DFT results

hexagonal CoIr [#187]; PBEsol; mean current spin polarization ⟨P⟩ (e-ph scattering only): -8 %; largest phonon-limited transport spin polarisation along any direction: 15 %; magnitude of the mean phonon-limited current spin polarization: 8 %; phonon-limited electrical resistivity at 300 K in the lowest-resistivity direction: 13.95 micro-ohm cm
wurtz-stannite AgCd2GaS4; r2SCAN; electronic contribution to the dielectric constant: 5.70; lowest optical phonon frequency at Γ: 36 cm-1; maximum phonon frequency ω_max at Γ (with NAC): 367 cm-1; mean infrared-active phonon frequency: 213 cm-1
monoclinic SrP3 [#12], temperature: 600; r2SCAN; largest principal value of the r2SCAN BTE lattice thermal conductivity tensor at 600 K: 1.66 W m-1 K-1; r2SCAN-BTE orientationally averaged lattice thermal conductivity at 600 K in the isotopically pure limit: 1.42 W m-1 K-1; 4ph scattering rate Γ_4ph normalised by the total rate for heat-carrying modes at 600 K (BTE with r2SCAN force constants): 15.0 %; κ-weighted median phonon MFP (r2SCAN, BTE, 600 K): 16.6 nm; BTE-calculated LTC along the a axis at 600 K using r2SCAN: 1.24 W m-1 K-1; lattice thermal conductivity along the b axis at 600 K (BTE, r2SCAN): 1.43 W m-1 K-1
DyFe4Be [P6/mmm]; r2SCAN; bulk modulus: 119 GPa
orthorhombic Na2PtTe2 [#36]; r2SCAN+rVV10; shear modulus: 10 GPa; Young's modulus of elasticity: 28 GPa
rhombohedral Ge8Te7Se [#160]; HSE06; theoretical bandgap: 0.6 eV
tetragonal NaLaSe4 [#125]; r2SCAN+rVV10; bulk modulus: 39 GPa
orthorhombic CuSbAs2 [#31]; r2SCAN; electron-phonon resistivity at 300 K: 38 micro-ohm cm